Calculated properties

revPBE+D3 gives scheelite-type BaWO4 [I41/a] a high-frequency dielectric constant of 3.38.